Formula & System & Method & Remark & Result \\
\hline
In-Ga-O in the amorphous phase (In:Ga at. ratio 1:2) & O atom (bonded to 1 In and 2 Ga at 1.87 to 2.17 Å), quenched structure 8, no defects & HSE06 on r²SCAN geometries & such values missed their lab check; a learned potential made the glass & quadrupole coupling C_Q of ¹⁷O 3.81 MHz \\
amorphous In-Ga oxide (In:Ga = 2:1) & O atom (bonded to 3 In and 1 Ga; 2.75 Å from the defect) at an O vacancy (charge +2; the missing O was bonded to 2 In and 1 Ga; nearest metals Ga at 2.0 Å, In at 2.3 Å, In at 2.5 Å, Ga at 2.7 Å and In at 3.0 Å) & r2SCAN & such values missed their lab check; a learned potential made the glass; the sign means little, as η is near 1 & quadrupole coupling C_Q of ¹⁷O 2.61 MHz; field-gradient asymmetry η 0.96 \\
a-InGaZnO (In:Ga:Zn = 2:3:1) & O atom (bonded to 1 In, 1 Ga and 1 Zn; 3.60 Å from the defect) at an O vacancy (charge 0; the missing O was bonded to 1 In and 2 Ga; nearest metals Ga at 1.7 Å, Ga at 1.8 Å, In at 2.6 Å, In at 3.2 Å and Zn at 3.5 Å) & HSE06 on r²SCAN geometries & such values missed their lab check; a learned potential made the glass & quadrupole coupling C_Q of ¹⁷O 4.94 MHz \\
In-Zn-O in the amorphous phase (In:Zn at. ratio 1:2) & O atom (neighbours Zn at 1.92 Å (which has 4 O), In at 2.08 Å (4 O), In at 2.15 Å (5 O), Zn at 2.19 Å (5 O); 3.19 Å from the defect) at interstitial H (charge -1; as H on metal; nearest metals In at 1.8 Å, Zn at 1.9 Å, Zn at 2.1 Å, In at 2.9 Å and In at 2.9 Å) & HSE06 on r²SCAN geometries & such values missed their lab check; a learned potential made the glass; usually not the lowest form at this charge; the sign means little, as η is near 1 & quadrupole coupling C_Q of ¹⁷O -1.56 MHz; field-gradient asymmetry η 0.91 \\
Ga-Zn-O in the amorphous phase (Ga:Zn at. ratio 1:1) & O atom (bonded to 2 Ga and 2 Zn; to 1 Ga and 2 Zn without the defect; 1.99 Å from the defect) at an O vacancy holding two H (charge +2; as one H on metal and a hydroxyl; the missing O was bonded to 2 Ga and 1 Zn; nearest metals Ga at 1.5 Å, Zn at 2.4 Å, Ga at 2.5 Å, Zn at 3.1 Å and Zn at 3.3 Å) & LAK on r²SCAN geometries & such values missed their lab check; a learned potential made the glass & quadrupole coupling C_Q of ¹⁷O -1.61 MHz \\
amorphous In-Ga-Zn oxide (In:Ga:Zn = 1:3:6) & O atom (bonded to 1 In and 2 Zn at 1.92 to 2.07 Å), defect-free, quenched sample 7 & HSE06 on r²SCAN geometries & such values missed their lab check; a learned potential made the glass & quadrupole coupling C_Q of ¹⁷O 4.08 MHz \\
a-InGaZnO (In:Ga:Zn = 1:4:1) & O atom (bonded to 1 In and 2 Ga; 2.74 Å from the defect) at an O vacancy holding one H (charge +1; as H on metal; the missing O was bonded to 3 Ga and 1 Zn; nearest metals Ga at 1.8 Å, Ga at 2.0 Å, Ga at 2.4 Å, Zn at 2.6 Å and Ga at 3.6 Å) & r2SCAN & such values missed their lab check; a learned potential made the glass & quadrupole coupling C_Q of ¹⁷O 3.68 MHz; field-gradient asymmetry η 0.82 \\
amorphous InGaZnO4 (cooled at 270 K/ps) & O atom (bonded to 1 In, 1 Ga and 2 Zn; 3.08 Å from the defect) at an O vacancy (charge +2; the missing O was bonded to 1 In, 1 Ga and 1 Zn; nearest metals Zn at 1.9 Å, In at 2.2 Å, Zn at 2.5 Å, Ga at 3.1 Å and Zn at 3.4 Å) & LAK on r²SCAN geometries & such values missed their lab check; a learned potential made the glass; includes a lasting rearrangement of the glass & quadrupole coupling C_Q of ¹⁷O -2.05 MHz \\
In-Zn-O in the amorphous phase (In:Zn at. ratio 1:1) & O atom (bonded to 2 In and 2 Zn; 2.63 Å from the defect) at interstitial H (charge +1; as a hydroxyl; nearest metals Zn at 2.3 Å, Zn at 2.3 Å, Zn at 2.6 Å, Zn at 2.9 Å and In at 3.0 Å) & HSE06 on r²SCAN geometries & such values missed their lab check; a learned potential made the glass & quadrupole coupling C_Q of ¹⁷O -1.53 MHz \\
amorphous Ga2O3 & O atom (of a hydroxyl; neighbours Ga at 1.87 Å (which has 4 O), Ga at 1.98 Å (5 O); H at 0.967 Å; 0.97 Å from the defect) at interstitial H (charge +1; as a hydroxyl; nearest metals Ga at 2.4 Å, Ga at 2.4 Å, Ga at 2.8 Å, Ga at 3.0 Å and Ga at 3.3 Å) & r2SCAN & such values missed their lab check; a learned potential made the glass & quadrupole coupling C_Q of ¹⁷O 7.30 MHz; field-gradient asymmetry η 0.74 \\
amorphous In-Ga-Zn oxide (In:Ga:Zn = 2:1:2) & O atom (neighbours Ga at 1.85 Å (which has 4 O), Zn at 2.04 Å (4 O), In at 2.07 Å (5 O); 1.38 Å from the defect) at an O vacancy (charge +2; the missing O was bonded to 2 In and 1 Ga; nearest metals Ga at 2.0 Å, In at 2.4 Å, In at 2.4 Å, Zn at 3.1 Å and Ga at 3.3 Å) & r2SCAN & such values missed their lab check; a learned potential made the glass & quadrupole coupling C_Q of ¹⁷O 4.23 MHz; field-gradient asymmetry η 0.50 \\
a-InGaZnO (In:Ga:Zn = 3:1:1) & O atom (bonded to 2 In and 1 Zn; to 2 In, 1 Ga and 1 Zn without the defect; 2.67 Å from the defect) at an O vacancy holding two H (charge +2; as one H on metal and a hydroxyl; the missing O was bonded to 2 In and 1 Ga; nearest metals Ga at 1.7 Å, In at 2.3 Å, In at 2.9 Å, In at 3.3 Å and Zn at 3.4 Å) & r2SCAN & such values missed their lab check; a learned potential made the glass; includes a lasting rearrangement of the glass & quadrupole coupling C_Q of ¹⁷O 3.89 MHz; field-gradient asymmetry η 0.46 \\